Calculated properties

crystal; case; functional; remark; result
amorphous InGaO_x (In/Ga = 1/1); "In atom (bonded to 5 O; 3.76 Å from the defect) at an O vacancy (charge 0; the missing O was bonded to 1 In and 2 Ga; nearest metals Ga at 1.4 Å, Ga at 1.6 Å, In at 2.6 Å, In at 3.8 Å and In at 3.9 Å)"; HSE06 on r2SCAN geometries; "such values missed their lab check, which had only other elements; a learned potential made the glass; the sign means little, as η is near 1"; ¹¹⁵In quadrupolar coupling constant C_Q 178 MHz
amorphous In-Ga-Zn oxide (In:Ga:Zn = 2:1:2); "In atom (bonded to 5 O; 3.86 Å from the defect) at an O vacancy (charge +2; the missing O was bonded to 2 In, 1 Ga and 1 Zn; nearest metals Ga at 2.1 Å, Zn at 2.4 Å, In at 2.4 Å, In at 2.6 Å and Ga at 3.2 Å)"; HSE06 on r2SCAN geometries; "such values missed their lab check, which had only other elements; a learned potential made the glass"; ¹¹⁵In quadrupolar coupling constant C_Q -337 MHz
amorphous InZnO_x (In/Zn = 1/2); "In atom (bonded to 5 O; 3.73 Å from the defect) at an O vacancy (charge +2; the missing O was bonded to 1 In and 3 Zn; nearest metals Zn at 2.0 Å, Zn at 2.2 Å, In at 2.4 Å, Zn at 2.7 Å and Zn at 3.3 Å)"; HSE06 on r2SCAN geometries; "such values missed their lab check, which had only other elements; a learned potential made the glass; includes a lasting rearrangement of the glass"; ¹¹⁵In quadrupolar coupling constant C_Q -231 MHz
amorphous InGaZnO_x (In/Ga/Zn molar ratio 2/1/1); "In atom (bonded to 5 O; to 6 O without the defect; 3.39 Å from the defect) at an O vacancy (charge 0; the missing O was bonded to 3 In and 1 Ga; nearest metals In at 1.8 Å, Ga at 1.9 Å, In at 2.6 Å, In at 3.4 Å and In at 3.6 Å)"; HSE06 on r2SCAN geometries; "such values missed their lab check, which had only other elements; a learned potential made the glass"; ¹¹⁵In quadrupolar coupling constant C_Q -327 MHz
amorphous InGaZnO_x (In/Ga/Zn molar ratio 1/4/1); "In atom (bonded to 5 O; 2.95 Å from the defect) at interstitial H (charge -1; as a hydroxyl; nearest metals Ga at 2.4 Å, Ga at 2.4 Å, Ga at 2.5 Å, In at 2.7 Å and In at 2.9 Å)"; HSE06 on r2SCAN geometries; "such values missed their lab check, which had only other elements; a learned potential made the glass; metals trap two of the electrons, and in HSE06 such forms are almost never as stable as charge +1; includes a lasting rearrangement of the glass"; ¹¹⁵In quadrupolar coupling constant C_Q 171 MHz
amorphous InGaO_x (In/Ga = 3/1); In atom (bonded to 5 O at 2.04 to 2.13 Å), defect-free, quenched sample 1; LAK on r2SCAN geometries; "such values missed their lab check, which had only other elements; a learned potential made the glass"; ¹¹⁵In quadrupolar coupling constant C_Q 266 MHz
melt-quenched amorphous InGaZnO₄ (quench rate 270 K/ps); "In atom (bonded to 5 O; 3.93 Å from the defect) at an O vacancy (charge +2; the missing O was bonded to 1 In, 1 Ga and 1 Zn; nearest metals Ga at 1.7 Å, Zn at 2.4 Å, In at 2.9 Å, Zn at 3.1 Å and In at 3.6 Å)"; LAK on r2SCAN geometries; "such values missed their lab check, which had only other elements; a learned potential made the glass; the structure isn't a minimum in HSE06"; ¹¹⁵In quadrupolar coupling constant C_Q -206 MHz
amorphous InZnO_x (In/Zn = 1/1); "In atom (bonded to 6 O; 3.81 Å from the defect) at an O vacancy holding one H (charge +1; as H on metal; the missing O was bonded to 3 In and 1 Zn; nearest metals In at 2.0 Å, In at 2.3 Å, In at 2.5 Å, Zn at 2.6 Å and Zn at 2.6 Å)"; DFT-r2SCAN; "such values missed their lab check, which had only other elements; a learned potential made the glass"; "¹¹⁵In quadrupolar coupling constant C_Q -94 MHz; asymmetry η_Q of the quadrupole coupling tensor 0.33"
amorphous InGaZnO_x (In/Ga/Zn molar ratio 1/1/2); "In atom (bonded to 4 O and 1 H; to 5 O without the defect; 1.90 Å from the defect) at an O vacancy holding two H (charge +2; as one H on metal and a hydroxyl; the missing O was bonded to 2 In and 2 Zn; nearest metals Zn at 1.8 Å, In at 2.1 Å, In at 2.4 Å, Zn at 3.0 Å and Ga at 3.4 Å)"; DFT-r2SCAN; "such values missed their lab check, which had only other elements; a learned potential made the glass"; "¹¹⁵In quadrupolar coupling constant C_Q 164 MHz; asymmetry η_Q of the quadrupole coupling tensor 0.79"
amorphous In-Ga-Zn oxide (In:Ga:Zn = 3:1:1); "In atom (bonded to 5 O; 2.19 Å from the defect) at an O vacancy (charge +2; the missing O was bonded to 2 In and 1 Ga; nearest metals Ga at 1.9 Å, In at 2.2 Å, In at 2.2 Å, In at 3.4 Å and In at 3.8 Å)"; LAK on r2SCAN geometries; "such values missed their lab check, which had only other elements; a learned potential made the glass; includes a lasting rearrangement of the glass"; ¹¹⁵In quadrupolar coupling constant C_Q -97 MHz
amorphous In2O3; "In atom (bonded to 6 O; 3.72 Å from the defect) at an O vacancy holding one H (charge +1; as H on metal; the missing O was bonded to 3 In; nearest metals In at 2.0 Å, In at 2.2 Å, In at 2.5 Å, In at 3.2 Å and In at 3.7 Å)"; LAK on r2SCAN geometries; "such values missed their lab check, which had only other elements; a learned potential made the glass"; ¹¹⁵In quadrupolar coupling constant C_Q 334 MHz
amorphous InGaZnO_x (In/Ga/Zn molar ratio 4/2/3); "In atom (bonded to 5 O; 3.77 Å from the defect) at an O vacancy holding two H (charge 0; as two H on metals; the missing O was bonded to 3 In; nearest metals In at 1.9 Å, In at 2.2 Å, In at 2.3 Å, Zn at 2.9 Å and Zn at 3.2 Å)"; HSE06 on r2SCAN geometries; "such values missed their lab check, which had only other elements; a learned potential made the glass"; ¹¹⁵In quadrupolar coupling constant C_Q -242 MHz
amorphous In-Ga-Zn oxide (In:Ga:Zn = 10:1:1); "In atom (bonded to 4 O; 3.94 Å from the defect) at an O vacancy (charge +2; the missing O was bonded to 3 In and 1 Zn; nearest metals Zn at 2.1 Å, In at 2.2 Å, In at 2.3 Å, In at 2.3 Å and Ga at 3.4 Å)"; DFT-r2SCAN; "such values missed their lab check, which had only other elements; a learned potential made the glass"; "¹¹⁵In quadrupolar coupling constant C_Q -305 MHz; asymmetry η_Q of the quadrupole coupling tensor 0.80"
amorphous InGaZnO_x (In/Ga/Zn molar ratio 1/1/4); "In atom (neighbours O at 2.04, 2.08, 2.09, 2.21 and 2.35 Å; nearest metal In at 3.12 Å; 2.43 Å from the defect) at an O vacancy (charge +2; the missing O was bonded to 2 In and 2 Zn; nearest metals Zn at 2.4 Å, In at 2.4 Å, In at 2.4 Å, Zn at 2.9 Å and Zn at 3.4 Å)"; HSE06 on r2SCAN geometries; "such values missed their lab check, which had only other elements; a learned potential made the glass"; "¹¹⁵In quadrupolar coupling constant C_Q -222 MHz; asymmetry η_Q of the quadrupole coupling tensor 0.72"
amorphous InZnO_x (In/Zn = 2/1); "In atom (bonded to 6 O; 3.07 Å from the defect) at interstitial H (charge -1; as a hydroxyl; nearest metals Zn at 2.2 Å, In at 2.6 Å, Zn at 2.9 Å, In at 3.1 Å and In at 3.1 Å)"; LAK on r2SCAN geometries; "such values missed their lab check, which had only other elements; a learned potential made the glass; the structure isn't a minimum in HSE06; it may ionize in a larger cell; metals trap two of the electrons, and in HSE06 such forms are almost never as stable as charge +1; includes a lasting rearrangement of the glass"; ¹¹⁵In quadrupolar coupling constant C_Q -126 MHz
amorphous InGaO_x (In/Ga = 2/1); "In atom (bonded to 6 O; 3.63 Å from the defect) at interstitial H (charge +1; as a hydroxyl; nearest metals Ga at 2.4 Å, In at 2.4 Å, Ga at 2.6 Å, Ga at 2.6 Å and In at 2.8 Å)"; HSE06 on r2SCAN geometries; "such values missed their lab check, which had only other elements; a learned potential made the glass; includes a lasting rearrangement of the glass"; ¹¹⁵In quadrupolar coupling constant C_Q 205 MHz
amorphous InGaZnO_x (In/Ga/Zn molar ratio 1/2/1); In atom (bonded to 6 O at 2.04 to 2.38 Å), defect-free, quenched sample 3; DFT-r2SCAN; "such values missed their lab check, which had only other elements; a learned potential made the glass"; "¹¹⁵In quadrupolar coupling constant C_Q -335 MHz; asymmetry η_Q of the quadrupole coupling tensor 0.11"
amorphous InGaZnO_x (In/Ga/Zn molar ratio 1/3/2); "In atom (bonded to 5 O; 3.97 Å from the defect) at an O vacancy (charge +2; the missing O was bonded to 2 In, 1 Ga and 1 Zn; nearest metals Ga at 2.1 Å, In at 2.3 Å, Zn at 2.5 Å, In at 2.7 Å and Ga at 3.6 Å)"; HSE06 on r2SCAN geometries; "such values missed their lab check, which had only other elements; a learned potential made the glass; includes a lasting rearrangement of the glass"; ¹¹⁵In quadrupolar coupling constant C_Q -164 MHz
amorphous InZnO_x (In/Zn = 5/1); "In atom (with a share of the trapped electrons; neighbours O at 2.12, 2.16 and 2.32 Å; nearest metal In at 2.82 Å; 2.87 Å from the defect) at interstitial H (charge -1; as a hydroxyl; nearest metals In at 2.4 Å, In at 2.6 Å, In at 2.6 Å, In at 2.9 Å and In at 3.0 Å)"; LAK on r2SCAN geometries; "such values missed their lab check, which had only other elements; a learned potential made the glass; it may ionize in a larger cell; metals trap two of the electrons, and in HSE06 such forms are almost never as stable as charge +1; includes a lasting rearrangement of the glass"; "¹¹⁵In quadrupolar coupling constant C_Q -422 MHz; asymmetry η_Q of the quadrupole coupling tensor 0.85"
amorphous InGaZnO_x (In/Ga/Zn molar ratio 5/1/3); "In atom (bonded to 4 O; to 5 O without the defect; 1.93 Å from the defect) at an O vacancy (charge 0; the missing O was bonded to 3 In and 1 Zn; nearest metals In at 1.7 Å, In at 1.9 Å, Zn at 2.2 Å, In at 2.7 Å and In at 3.5 Å)"; DFT-r2SCAN; "such values missed their lab check, which had only other elements; a learned potential made the glass"; "¹¹⁵In quadrupolar coupling constant C_Q 213 MHz; asymmetry η_Q of the quadrupole coupling tensor 0.67"
amorphous InGaZnO_x (In/Ga/Zn molar ratio 3/1/2); "In atom (bonded to 6 O; 3.43 Å from the defect) at interstitial H (charge -1; as H on metal; nearest metals Zn at 1.7 Å, In at 1.9 Å, Ga at 2.4 Å, Zn at 3.2 Å and In at 3.3 Å)"; HSE06 on r2SCAN geometries; "such values missed their lab check, which had only other elements; a learned potential made the glass; usually not the lowest form at this charge"; ¹¹⁵In quadrupolar coupling constant C_Q 182 MHz
amorphous InGaZnO_x (In/Ga/Zn molar ratio 2/2/1); "In atom (bonded to 5 O; 3.83 Å from the defect) at interstitial H (charge -1; as H on metal; nearest metals In at 1.8 Å, In at 1.9 Å, Ga at 2.7 Å, Ga at 3.2 Å and In at 3.4 Å)"; LAK on r2SCAN geometries; "such values missed their lab check, which had only other elements; a learned potential made the glass; usually not the lowest form at this charge"; ¹¹⁵In quadrupolar coupling constant C_Q 146 MHz
amorphous InGaO_x (In/Ga = 1/2); "In atom (bonded to 6 O; 3.72 Å from the defect) at interstitial H (charge -1; as a hydroxyl; nearest metals In at 2.6 Å, In at 2.8 Å, Ga at 2.9 Å, Ga at 3.0 Å and Ga at 3.4 Å)"; DFT-r2SCAN; "such values missed their lab check, which had only other elements; a learned potential made the glass; metals trap two of the electrons, and in HSE06 such forms are almost never as stable as charge +1"; "¹¹⁵In quadrupolar coupling constant C_Q 275 MHz; asymmetry η_Q of the quadrupole coupling tensor 0.70"
amorphous InGaZnO_x (In/Ga/Zn molar ratio 3/2/1); "In atom (bonded to 6 O; 2.74 Å from the defect) at interstitial H (charge -1; as a hydroxyl; nearest metals In at 2.6 Å, In at 2.7 Å, In at 2.9 Å, In at 2.9 Å and Ga at 3.2 Å)"; DFT-r2SCAN; "such values missed their lab check, which had only other elements; a learned potential made the glass; it may ionize in a larger cell; metals trap two of the electrons, and in HSE06 such forms are almost never as stable as charge +1; the sign means little, as η is near 1"; "¹¹⁵In quadrupolar coupling constant C_Q 82 MHz; asymmetry η_Q of the quadrupole coupling tensor 0.93"